Computed values

When Mg3NiO4 (Pm-3m) is calculated with r²SCAN+U+rVV10, the K_0 is 178 GPa. We ran r²SCAN+rVV10 on Ba4Hf3O12 (C2/m) and found that its K_0 is 129 GPa.